[PBEsol on HSE06 geometries] wurtzite GaN (P63mc), In on Ga's site next to a vacancy of Ga, charge 0, spin 3/2, about Cs symmetry, nucleus: Ga with 4 N at 1.92 to 1.94 Å, 1.94 Å from the atom with the most spin, mean of 2 alike (remark: the isotropic part lacks core polarization): ⁶⁹Ga isotropic hyperfine coupling = -27.7 MHz, b(⁶⁹Ga) (axial hf term, A∥ = a + 2b) = -0.62 MHz
[HSE06 hybrid DFT] β-Ga2O3 (C2/m), Au on Ga's site, charge -1, spin 1/2, on the Ga site with 6 O at a mean 2.00 Å, about C1 symmetry, nucleus: Ga with 4 O at 1.80 to 1.86 Å, 3.38 Å from the atom with the most spin (remark: the isotropic part lacks core polarization): ⁶⁹Ga isotropic hyperfine coupling = 11.4 MHz, b(⁶⁹Ga) (axial hf term, A∥ = a + 2b) = 1.96 MHz